DFT results

compound; space group; method; remark; energy of mixing from YNiBi and ScNiBi in the F-43m structure [meV/atom]
YScNi2Bi2; P-4m2, No. 115; rSCAN; doubtful: it includes the strain energy of another functional's geometry; 14.45